Calculated properties

- Tl<sub>9</sub>InTe<sub>6</sub> (I4/m): r²SCAN+rVV10 bulk modulus 29 GPa
- MnNb4Te4 (P4/m): DFT (r2SCAN) bulk modulus 15 GPa
- Cr<sub>2</sub>Co<sub>4</sub>P<sub>3</sub> (Pm): DFT (r2SCAN) bulk modulus 194 GPa
- Ba<sub>2</sub>SrSc<sub>2</sub>O<sub>6</sub> (I4/mmm): DFT (r2SCAN) bulk modulus 106 GPa
- BaCoZnAs<sub>2</sub> (I-4m2): DFT (r2SCAN) bulk modulus 55 GPa
- Na<sub>2</sub>CoAlO<sub>4</sub> (P2/m): DFT (r2SCAN) bulk modulus 154 GPa
- Co<sub>3</sub>Mn<sub>4</sub>SiO<sub>13</sub>(OH)<sub>3</sub> (P1): r²SCAN+rVV10 bulk modulus 228 GPa
- TiVO3 (R3c): r²SCAN+U bulk modulus 195 GPa
- ZrNH (Pnma): DFT (r2SCAN) bulk modulus 224 GPa
- Ti<sub>9</sub>N (C2/m): DFT (r2SCAN) bulk modulus 130 GPa
- SrCu<sub>2</sub>(BO<sub>3</sub>)<sub>2</sub> (I-42m): r²SCAN+U bulk modulus 84 GPa
- SrMgF<sub>4</sub> (Cmc2<sub>1</sub>): DFT (r2SCAN) bulk modulus 74 GPa
- Li8O(SO4)3 (Fm-3c): DFT (r2SCAN) bulk modulus 42 GPa
- Cu<sub>2</sub>CdSiSeS<sub>3</sub> (Cm): DFT (r2SCAN) bulk modulus 78 GPa
- Pa3Si (Pm-3n): DFT (r2SCAN) bulk modulus 85 GPa
- RbBF4 (Pnma): DFT (r2SCAN) bulk modulus 20 GPa
- Sr<sub>3</sub>Co<sub>2</sub>O<sub>6</sub> (R-3c): r²SCAN+U bulk modulus 131 GPa
- AcRhO3 (Pnma): DFT (r2SCAN) bulk modulus 175 GPa
- Eu<sub>2</sub>MoO<sub>4</sub> (Pbca): r²SCAN+U bulk modulus 140 GPa
- ordered Hf<sub>0.5</sub>Ti<sub>0.5</sub>Mn<sub>2</sub> (F-43m): DFT (PBEsol) bulk modulus 216 GPa
- Fe<sub>2</sub>Si<sub>4</sub>O<sub>11</sub> (P-1): r²SCAN+U+rVV10 bulk modulus 66 GPa
- Th4AuAs3 (I4/mmm): r²SCAN+rVV10 bulk modulus 106 GPa
- TiRuO<sub>4</sub> (I4<sub>1</sub>md): r²SCAN+U bulk modulus 248 GPa
- ScPO4 (I41/a): DFT (r2SCAN) bulk modulus 188 GPa
- TiTa<sub>3</sub>N<sub>4</sub> (Pm-3m): DFT (r2SCAN) bulk modulus 341 GPa
- Fe<sub>6</sub>SiB (P2<sub>1</sub>/m): DFT (r2SCAN) bulk modulus 179 GPa
- Ni<sub>3</sub>Pd<sub>6</sub>Te (C2/m): DFT (r2SCAN) bulk modulus 162 GPa
- BaMn2O4 (I41/a): DFT (r2SCAN) bulk modulus 111 GPa
- Cs<sub>2</sub>PbSn (C2/c): r²SCAN+rVV10 bulk modulus 12 GPa
- rhombohedral NiMnTi2O6 (R3): r²SCAN+U bulk modulus 182 GPa
- Sr<sub>7</sub>Al<sub>2</sub>Cr<sub>2</sub>Ti<sub>4</sub>Si<sub>2</sub>O<sub>17</sub> (I4/mmm): DFT (r2SCAN) bulk modulus 133 GPa
- orthorhombic Ca2Si (Pnma): r²SCAN+rVV10 bulk modulus 40 GPa